Simulation summary

trigonal BaRhTeO₆ (space group P312)
functional: r2SCAN
V/N: 15.3 Å³ per atom

trigonal Pt₄S₄Se₃Te (space group P3m1), Ga incorporated on the Pt sublattice (GaPt) (next to 6 Se), 1 in 12
functional: r2SCAN+rVV10
mean density of states in a window of roughly ±0.4 eV centred on EF: 0.166 states/eV per atom

monoclinic Ca₄H₃F₅ (space group Pm)
functional: SevenNet-l3i5+D3(BJ) (machine-learned potential)
heat of formation: -2.73 eV per atom

tetragonal YTi₂Al₄ (space group I4/mmm), neutral Ti-site vacancy (VTi), 28-atom cell
functional: MGGAC
mean density of states in a window of roughly ±0.4 eV centred on EF: 0.764 states/eV per atom